{"formula": "InGaAl2N4", "sg": "P-42m", "xc": "PBE0@PBE", "theoretical band gap [eV]": 3.77}